DFT results

RPBE predicts that GB diffusion of Au in fcc Cu, Σ9 (221)[1-10] symmetric tilt boundary (remark: the same calculation in r2SCAN missed its lab check; may depend on the cell's width) has an activation energy including any defect formation (along [1-10]) of 0.83 eV, an activation energy in the easiest direction minus the bulk's of -0.74 eV and an activation energy in the easiest direction minus the bulk's, plus the segregation energy of -0.91 eV.
RPBE gives nitrogen diffusion along the Σ5 (210)[001] symmetric tilt grain boundary in fcc rhodium (remark: the same calculation in r2SCAN missed its lab check) an activation energy including any defect formation (along [001]) of 0.57 eV, an activation energy including any defect formation (along [1-20]) of 0.76 eV, an activation energy in the easiest direction minus the bulk's of -0.56 eV and an activation energy in the easiest direction minus the bulk's, plus the segregation energy of -1.60 eV.
r²SCAN predicts that nickel diffusion along the Σ5 (210)[001] symmetric tilt grain boundary in fcc aluminum (remark: this method missed its lab check) has an activation energy including any defect formation (along [001]) of 1.21 eV, an activation energy including any defect formation (along [1-20]) of 1.32 eV, an activation energy in the easiest direction minus the bulk's of -0.54 eV and an activation energy in the easiest direction minus the bulk's, plus the segregation energy of -1.51 eV.
RPBE gives Au self-diffusion along the Σ11 (113)[1-10] symmetric tilt grain boundary in fcc Au (remark: the same calculation in r2SCAN missed its lab check) an activation energy including any defect formation (along [1-10]) of 0.46 eV and an activation energy including any defect formation (along [33-2]) of 0.71 eV.